Crystal	Symmetry	Case	Method	Remark	Average DOS within approximately ±0.2 eV of the Fermi level [states/eV per atom]
LuAuGe	P63mc, hexagonal	at 8 gigapascals	PBE+SOC	doubtful	0.141
ZrIrSi3	I4mm, tetragonal	lattice fixed to that of LaIrSi3	r²SCAN+rVV10	-	0.404